Calculated properties

r2SCAN+rVV10 predicts that non-polar orthorhombic (Pbcn) HfO2 with W on 12.5% of the cation sites and compensating vacancies on 6.25% of the cation sites (stress-free, one quasi-random Hf26W4O64 cell) has a mean Bader net atomic charge on tungsten of 3.12 e, a mean Bader net atomic charge on hafnium of 2.73 e and a mean Bader net atomic charge on oxygen of -1.30 e.
DFT (r2SCAN) gives a random bcc W0.75V0.25 alloy an average Bader atomic charge of W of -0.25 e and an average Bader atomic charge of V of 0.74 e.
r2SCAN+rVV10 gives W-doped monoclinic Hf₀.₅Zr₀.₅O₂ (P21/c) with 12.5% of cation sites doped and charge-compensating cation vacancies on 6.25% of cation sites (0 GPa, Zr₁₄Hf₁₂W₄O₆₄ quasirandom supercell, single configuration) a mean Bader net atomic charge on tungsten of 3.09 e, a mean Bader net atomic charge on hafnium of 2.72 e, a mean Bader net atomic charge on zirconium of 2.69 e and a mean Bader net atomic charge on oxygen of -1.29 e.